* BiZr2O2 (space group I4/mmm), (103) surface: r²SCAN work function 3.52 eV
* trigonal Sc-Hf-Tc-Al compound Sc<sub>4</sub>Hf<sub>2</sub>Tc<sub>3</sub>Al<sub>3</sub> (space group P-3m1, no. 164), (01-11) slab: r²SCAN work function 3.57 eV
* cubic BaIrP (barium iridium phosphide) (space group P2<sub>1</sub>3, no. 198), (210) slab: r2SCAN+rVV10 work function 3.05 eV
* Sc4Zr2Tc3Al3 (space group P-3m1), (01-13) surface: r²SCAN work function 3.80 eV
* Sc2NbB5 (space group Pmma), (112) surface: r²SCAN work function 3.80 eV
* hexagonal Ba-Cu compound BaCu<sub>2</sub> (space group P6/mmm, no. 191), (11-22) slab: r²SCAN work function 2.52 eV
* Mg9Si5 (space group P63/m), (11-20) surface: r²SCAN work function 2.71 eV
* hexagonal La<sub>3</sub>MgSb<sub>5</sub> (lanthanum magnesium antimonide) (space group P6<sub>3</sub>/mcm, no. 193), (0001) slab: r²SCAN work function 4.03 eV
* cubic Li-Mg-Pt compound LiMgPt<sub>6</sub> (space group Fm-3m, no. 225), (110) slab: r²SCAN work function 4.73 eV
* MgPd2Sn (space group Fm-3m), (211) surface: r²SCAN work function 4.21 eV
* MgIrH2 (space group P4/mmm), (100) surface: GGA-PBEsol work function 3.15 eV
* orthorhombic Ti<sub>3</sub>Ru<sub>2</sub>OsP<sub>3</sub> (titanium ruthenium osmium phosphide) (space group Pnma, no. 62), (132) slab: r2SCAN+rVV10 work function 4.44 eV
* rhombohedral Nb<sub>6</sub>N<sub>7</sub> (niobium nitride) (space group R-3, no. 148), (02-21) slab: GGA-PBEsol work function 3.47 eV
* orthorhombic CSiV<sub>3</sub> (space group Cmcm, no. 63), (130) slab: r²SCAN work function 4.61 eV
* orthorhombic Pb<sub>2</sub>LaCu<sub>3</sub>O<sub>7</sub> (lead lanthanum copper oxide) (space group Pmmm, no. 47), (103) slab: r²SCAN work function 4.88 eV
* cubic K<sub>2</sub>BiIrO<sub>6</sub> (potassium bismuth iridium oxide) (space group Fm-3m, no. 225), (210) slab: r²SCAN work function 4.99 eV
* tetragonal Li<sub>2</sub>NiSi (lithium nickel silicide) (space group P4<sub>2</sub>/mmc, no. 131), (113) slab, spin polarisation off: r²SCAN work function 3.11 eV
* tetragonal Tb<sub>2</sub>InGe<sub>2</sub> (terbium indium germanide) (space group P4/mbm, no. 127), (211) slab: r²SCAN work function 3.88 eV
* cubic Sc<sub>3</sub>BiN (scandium bismuth nitride) (space group Pm-3m, no. 221), (110) slab: r²SCAN work function 3.40 eV
* orthorhombic ReRuP (rhenium ruthenium phosphide) (space group Pnma, no. 62), (210) slab: r²SCAN work function 4.69 eV
* monoclinic CaHf<sub>3</sub>S<sub>6</sub> (calcium hafnium sulfide) (space group C2/m, no. 12), (10-1) slab: r2SCAN+rVV10 work function 3.88 eV
* tetragonal ordered Ba<sub>0.5</sub>Ca<sub>0.5</sub>Al<sub>4</sub> (space group P4/mmm, no. 123), (113) slab: r²SCAN work function 3.61 eV
* orthorhombic V<sub>3</sub>B<sub>8</sub> (vanadium boride) (space group Fmmm, no. 69), (021) slab: r²SCAN work function 4.74 eV
* orthorhombic AlAs<sub>3</sub>NaSb (space group Pnma, no. 62), (101) slab: r2SCAN+rVV10 work function 3.78 eV